DFT results

Crystal; Case; Theory; Remark; ε(+2/-1) − E_VBM, a-InGaZnO4 [eV]
near-interfacial V_O defect with one N atom added, a-SiO2 on a-InGaZnO4; distance from interface 1 into the amorphous InGaZnO4: 2.2 Å; HSE06; "one site in one model; the glass itself may hold the carrier; includes a wider rearrangement of the stack; this method missed its lab check"; 1.88